Computed values

HgF2·H2O (space group P21/c)
functional: an optimally tuned hybrid (PBE-based, with a spin-orbit correction)
calculated band gap indirectness (E_dir − Eg) from the optimally tuned hybrid: 0.05 eV

triclinic Ba4Ni4SiO3(PO4)(P2O7)3 (space group P1)
functional: r2SCAN+U
mean atomic volume: 13 Å3/atom

monoclinic Ca4Ga4Al2O12(O2) (space group Cm)
functional: hybrid DFT (HSE06)
mean atomic volume: 15 Å3/atom

triclinic TaNbO5 (space group P-1)
functional: r2SCAN+rVV10
ρ_calc: 7.08 g/cm3
energy relative to competing phases: 2 meV per atom
energy of cohesion: 7.22 eV per atom

Mg2InGaI6 (space group P21/m)
functional: r2SCAN+rVV10
K0: 17 GPa

monoclinic TiSi2N4 (space group P21/m)
functional: DFT (r2SCAN)
mean atomic volume: 11 Å3/atom

Ba2CaSnTe4 (space group Cm)
functional: hybrid DFT (HSE06)
total magnetic moment per atom: 0.0 μB per atom

monoclinic Ca4PbO5 (space group C2/m)
functional: hybrid DFT (HSE06)
total magnetic moment per atom: 0.0 μB per atom

trigonal Th2O2S (space group P-3m1), (01-15) face
functional: DFT (r2SCAN)
specific surface energy: 1.1 J/m^2

orthorhombic Ba2HfSe4 (space group Cmce)
functional: hybrid DFT (HSE06)
calculated electronic band gap: 1.8 eV

orthorhombic HfWSi (space group Pnma), (102) face
functional: DFT (r2SCAN)
specific surface energy: 2.8 J/m^2

trigonal Ta2CH (space group P3m1)
functional: DFT (r2SCAN)
formation enthalpy: -0.5 eV per atom

tetragonal Cu2CdO4 (space group I41/a)
functional: r2SCAN+U+rVV10
mean atomic volume: 11 Å3/atom

monoclinic Hf3ZrO (space group Cm)
functional: DFT (r2SCAN)
shear modulus μ: 64 GPa
Young's modulus E: 166 GPa

MnCoB8 (space group P2/m)
functional: DFT (r2SCAN)
K0: 272 GPa

tetragonal WBeSi10C12 (space group P-42m)
functional: derived from HSE06, and from the study of doping limits (r2SCAN, against HSE06's band edges)
Fermi energy range ΔEF between the two doping limits: -0.26 eV

Ni3Rh3O8 (space group P4332)
functional: DFT (r2SCAN)
mean atomic volume: 11 Å3/atom

Nb3Ni (space group Pm-3n)
functional: DFT (r2SCAN)
mean atomic volume: 16 Å3/atom

trigonal Ca7Cd4Sb4Te5 (space group P-3m1)
functional: G0W0@r2SCAN (with r2SCAN's spin-orbit coupling added)
calculated minimum direct band gap (G0W0+SOC): 1.45 eV
calculated direct QP gap minus fundamental QP gap (G_0W_0, SOC included): 0.00 eV

orthorhombic Cd5Al6O14 (space group Cmc21)
functional: DFT (r2SCAN)
formation enthalpy: -2.4 eV per atom

trigonal InSn2S6 (space group P-3m1)
functional: r2SCAN+rVV10
mean atomic volume: 23 Å3/atom

rhombohedral Ti9Pt2C8 (space group R-3m)
functional: DFT (r2SCAN)
total magnetic moment per atom: 0.0 μB per atom

MgAlTe2I (space group I-42d), (103) surface
functional: r2SCAN+rVV10
specific surface energy: 0.5 J/m^2

monoclinic Sc4V7C9 (space group Cm), (201) face
functional: DFT (r2SCAN)
specific surface energy: 1.6 J/m^2

orthorhombic Ta2Mo2GaB4 (space group Immm)
functional: DFT (r2SCAN)
shear modulus μ: 129 GPa
Young's modulus E: 334 GPa

tetragonal Pr2OBr2 (space group P-4m2)
functional: rev-vdW-DF2
mean atomic volume: 24 Å3/atom

monoclinic Li4RhTa7O22 (space group C2)
functional: r2SCANh
mean atomic volume: 12 Å3/atom

Cu9Hg4Be3Ge4Te20 (space group I-4)
functional: DFT (r2SCAN)
total magnetic moment per atom: 0.0 μB per atom

rhombohedral Cu3MoAsSe3 (space group R3m)
functional: DFT (r2SCAN)
mean atomic volume: 22 Å3/atom

tetragonal HfTi2Hg4 (space group I4mm), (001) face
functional: DFT (r2SCAN)
remark: on the second side of (001), next to Hg
r2SCAN activation energy for H2 dissociation from the gas phase: 1.23 eV
ETS for H2 dissociation in r2SCAN: 1.23 eV
dissociative chemisorption energy of H2 with fragments on neighbouring sites at the r²SCAN level: 0.78 eV

K2AgSbS3 (space group P213)
functional: the study of doping limits (r2SCAN+rVV10, against HSE06's band edges)
p-type doping limit above the VBM: 0.64 eV
n-type doping limit below the conduction band minimum: 1.20 eV

cubic Co10GeB3 (space group Fm-3m), (100) face
functional: DFT (r2SCAN)
specific surface energy: 2.4 J/m^2